According to transition-state theory on rev-vdW-DF2//r²SCAN+rVV10, the reaction O-H* + HfCl4 → O-HfCl3* + HCl at a full inhibitor layer of tris(dimethylamino)(methyl)silane (bound by SiMe(NMe2)3 + H* → SiC5H15N2* + C2H7N; 1.4 per nm²) on OH-terminated amorphous SiO2 (4.1 OH nm⁻²) (1.45 nm² cell, gas at 10 Pa) (remark: not checked against measurements; one patch of a glass that a learned potential made; the slab has a lower form; with estimated vibrations) has a log10 of the net turnover frequency in s⁻¹ at 150 °C, neglecting competing reactions of -1.9, a log10 of the net turnover frequency in s⁻¹ at 250 °C, neglecting competing reactions of -1.5 and a log10 of the net turnover frequency in s⁻¹ at 350 °C, neglecting competing reactions of -1.3.